First-principles data

Crystal & Case & Functional & Remark & Result \\
\hline
Mg,Ta-codoped polar orthorhombic ZrO$_2$ (Pca2₁) with 3.12% Mg and 6.25% Ta on the cation sites & zero stress, one Zr$_{29}$Ta$_2$MgO$_{64}$ special quasirandom structure (SQS) & HSE & - & mean static permittivity (at fixed strain) 25.1; static permittivity along the long axis a (at fixed strain) 21.1; static permittivity along b (at fixed strain) 27.3; static permittivity along the polar axis c (at fixed strain) 26.9 \\
polar orthorhombic (Pca21) HfO$_2$ with Sr on 6.25% of the cation sites and compensating vacancies on 3.12% of the O sites & film orientation (001), +2% biaxial strain, Hf$_{30}$Sr$_2$O$_{62}$ simulation cell, one quasi-random structure & GGA-PBEsol & not checked against measurements & mean static permittivity (at fixed strain) 25.3; static permittivity normal to the film (at fixed strain) 26.0; mean optical permittivity 5.00; static permittivity along the long axis a (at fixed strain) 22.8; static permittivity along b (at fixed strain) 27.2; static permittivity along the polar axis c (at fixed strain) 26.0 \\
monoclinic (P21/c) Hf0.5Zr0.5O2 with Mg on 3.12% of the cation sites and compensating vacancies on 1.56% of the O sites & clamped to the polar phase's (111) plane at -1% biaxial strain, in its own lowest orientation, one quasi-random Zr16Hf15MgO63 cell & r2SCAN+rVV10 & not checked against measurements; the monoclinic phase is strongly distorted & mean static permittivity (at fixed strain) 23.6; static permittivity normal to the film (at fixed strain, with its long axis at about 55° to the film's normal, its twofold axis at about 55° to the film's normal and the normal within its acute angle) 21.5; mean optical permittivity 4.66; lowest principal static permittivity (at fixed strain) 16.2; middle principal static permittivity (at fixed strain) 22.1; highest principal static permittivity (at fixed strain) 32.5 \\
monoclinic Hf$_{0.5}$Zr$_{0.5}$O$_2$ (P21/c) alloyed with Si at 6.25% of the metal sites & lattice-matched to the polar phase's (001) plane under +3% biaxial strain, own minimum-energy orientation, cation disorder from a single Hf$_{15}$Zr$_{15}$Si$_2$O$_{64}$ SQS & r2SCAN+rVV10 & not checked against measurements & mean static permittivity (at fixed strain) 18.3; static permittivity normal to the film (at fixed strain, with its long axis in the film's plane and its twofold axis in the film's plane) 19.8; mean optical permittivity 4.60; lowest principal static permittivity (at fixed strain) 15.9; middle principal static permittivity (at fixed strain) 19.0; highest principal static permittivity (at fixed strain) 20.1 \\
ZrO$_2$:Al (6.25 cat%) in the monoclinic P21/c phase with compensating V_O on 1.56% of sites & lattice-matched to the polar phase's (001) plane under -3% biaxial strain, own minimum-energy orientation, cation disorder from a single Zr$_{30}$Al$_2$O$_{63}$ SQS & r²SCAN & not checked against measurements & mean static permittivity (at fixed strain) 19.1; static permittivity normal to the film (at fixed strain, with its long axis along the film's normal and its twofold axis in the film's plane) 16.2; mean optical permittivity 4.77; lowest principal static permittivity (at fixed strain) 15.7; middle principal static permittivity (at fixed strain) 20.0; highest principal static permittivity (at fixed strain) 21.5 \\
monoclinic (P21/c) HfO2 with Sr on 3.12% of the cation sites and compensating vacancies on 1.56% of the O sites & clamped to the polar phase's (111) plane at +1% biaxial strain, in its own lowest orientation, one quasi-random Hf31SrO63 cell & DFT-LDA & not checked against measurements & mean static permittivity (at fixed strain) 18.4; static permittivity normal to the film (at fixed strain, with its long axis at about 55° to the film's normal, its twofold axis at about 55° to the film's normal and the normal within its obtuse angle) 19.9; mean optical permittivity 5.11; lowest principal static permittivity (at fixed strain) 16.1; middle principal static permittivity (at fixed strain) 18.9; highest principal static permittivity (at fixed strain) 20.2 \\
polar orthorhombic (Pca21) HfO$_2$ with Ba on 3.12% of the cation sites and compensating vacancies on 1.56% of the O sites & film orientation (001), -2% biaxial strain, Hf$_{31}$BaO$_{63}$ simulation cell, one quasi-random structure & GGA-PBEsol & not checked against measurements & mean static permittivity (at fixed strain) 21.0; static permittivity normal to the film (at fixed strain) 22.4; mean optical permittivity 5.14; static permittivity along the long axis a (at fixed strain) 18.9; static permittivity along b (at fixed strain) 21.8; static permittivity along the polar axis c (at fixed strain) 22.4 \\
polar orthorhombic (Pca21) Hf$_{0.5}$Zr$_{0.5}$O$_2$ with Y on 6.25% of the cation sites and compensating vacancies on 1.56% of the O sites & film orientation (111), -3% biaxial strain, Hf$_{15}$Zr$_{15}$Y$_2$O$_{63}$ simulation cell, one quasi-random structure & r²SCAN & not checked against measurements & mean static permittivity (at fixed strain) 23.4; static permittivity normal to the film (at fixed strain) 24.3; mean optical permittivity 4.81; static permittivity along the long axis a (at fixed strain) 19.4; static permittivity along b (at fixed strain) 23.6; static permittivity along the polar axis c (at fixed strain) 27.2 \\
polar orthorhombic (Pca21) ZrO2 with Al on 6.25% of the cation sites and compensating vacancies on 1.56% of the O sites & stress-free, one quasi-random Zr30Al2O63 cell & r²SCAN & - & mean static permittivity (at fixed strain) 29.7; static permittivity along the long axis a (at fixed strain) 21.2; static permittivity along b (at fixed strain) 29.5; static permittivity along the polar axis c (at fixed strain) 38.4 \\
monoclinic HfO$_2$ (P21/c) alloyed with Ce at 12.5% of the metal sites & lattice-matched to the polar phase's (001) plane under 0% biaxial strain, own minimum-energy orientation, cation disorder from a single Hf$_{28}$Ce$_4$O$_{64}$ SQS & GGA-PBEsol & not checked against measurements & mean static permittivity (at fixed strain) 20.1; static permittivity normal to the film (at fixed strain, with its long axis along the film's normal and its twofold axis in the film's plane) 17.3; mean optical permittivity 5.29; lowest principal static permittivity (at fixed strain) 16.9; middle principal static permittivity (at fixed strain) 21.1; highest principal static permittivity (at fixed strain) 22.1 \\
ZrO$_2$:Ga (12.5 cat%) in the monoclinic P21/c phase with compensating V_O on 3.12% of sites & lattice-matched to the polar phase's (001) plane under 0% biaxial strain, own minimum-energy orientation, cation disorder from a single Zr$_{28}$Ga$_4$O$_{62}$ SQS & r²SCAN & not checked against measurements & mean static permittivity (at fixed strain) 20.4; static permittivity normal to the film (at fixed strain, with its long axis along the film's normal and its twofold axis in the film's plane) 17.1; mean optical permittivity 4.77; lowest principal static permittivity (at fixed strain) 16.9; middle principal static permittivity (at fixed strain) 21.3; highest principal static permittivity (at fixed strain) 22.8 \\
polar orthorhombic (Pca21) Hf0.5Zr0.5O2 with C on 6.25% of the cation sites & stress-free, one quasi-random Hf15Zr15C2O64 cell & r²SCAN & - & mean static permittivity (at fixed strain) 22.2; static permittivity along the long axis a (at fixed strain) 19.9; static permittivity along b (at fixed strain) 22.6; static permittivity along the polar axis c (at fixed strain) 24.2 \\
Gd-doped anatase TiO$_2$ with 2 Gd substituting for Ti and 1 oxygen vacancy per 16 formula units & energetically most favorable arrangement found, stress-free cell (P1), referred to ideal anatase axes with a ≤ b, mechanically clamped single-domain response at 0 K & DFT-LDA & the same calculation in r2SCAN+rVV10 missed its lab check; the anatase cell is probably only metastable; the cell is polar, so this may be a frozen ferroelectric's response & mean static permittivity 41.0; static permittivity along a 37.4; static permittivity along b 64.4; static permittivity along c 21.2 \\
tetragonal (P42/nmc) Hf0.5Zr0.5O2 with Y on 6.25% of the cation sites, compensating vacancies on 1.56% of the O sites and uncompensated vacancies on 1.56% of the O sites & stress-free, one quasi-random Hf15Zr15Y2O62 cell & r2SCAN+rVV10 & this method missed its lab check; functionals disagree widely & mean static permittivity (at fixed strain) 46.9; lowest principal static permittivity (at fixed strain) 21.0; middle principal static permittivity (at fixed strain) 54.6; highest principal static permittivity (at fixed strain) 65.2 \\
monoclinic (P21/c) ZrO2 with Si on 6.25% of the cation sites & clamped to the polar phase's (111) plane at +3% biaxial strain, in its own lowest orientation, one quasi-random Zr30Si2O64 cell & r2SCAN+rVV10 & not checked against measurements & mean static permittivity (at fixed strain) 22.9; static permittivity normal to the film (at fixed strain, with its long axis at about 55° to the film's normal, its twofold axis at about 55° to the film's normal and the normal within its obtuse angle) 20.9; mean optical permittivity 4.90; lowest principal static permittivity (at fixed strain) 18.6; middle principal static permittivity (at fixed strain) 23.7; highest principal static permittivity (at fixed strain) 26.4 \\
Ge-substituted Hf$_{0.5}$Zr$_{0.5}$O$_2$ with the tetragonal P42/nmc structure and an Ge cation fraction of 6.25% & lattice-matched to the polar phase's (001) plane under +2% biaxial strain, own minimum-energy orientation, cation disorder from a single Hf$_{15}$Zr$_{15}$Ge$_2$O$_{64}$ SQS & r²SCAN & the same calculation in r2SCAN+rVV10 missed its lab check; the tetragonal cell is distorted, and is tetragonal only on average & mean static permittivity (at fixed strain) 21.0; static permittivity normal to the film (at fixed strain, with its fourfold axis in the film's plane) 23.9; lowest principal static permittivity (at fixed strain) 16.6; middle principal static permittivity (at fixed strain) 22.4; highest principal static permittivity (at fixed strain) 24.1 \\